We ran DFT (r2SCAN) on HfSe3 [P21/m, #11] ((001) in-plane biaxial strain of -3%) (remark: doubtful: the smearing may have much effect on the result) and found that its reflectivity at 589 nm is 33.73 %, its refractive index at a wavelength of 589 nm is 3.340 and its extinction coefficient at 589 nm is 1.151.
When Mg3Y3RhAgZn [P-6, #174] is calculated with PBEsol+DMFT, the largest persistent d-electron local moment in the paramagnet is 0.000 μ_B, the largest instantaneous d-shell magnetic moment is 1.147 μ_B and the QP mass enhancement is 1.005.